Computed values

1. polar Pca2₁ ZrO$_2$ containing Y on 6.25% of cation sites together with compensating O-site vacancies on 1.56% of O sites, (001) film at 0% biaxial strain, one quasi-random Zr30Y2O63 cell: r²SCAN+rVV10 mean q$_B$(Y) 2.24 e, mean q$_B$(Zr) 2.69 e, mean q$_B$(O) -1.35 e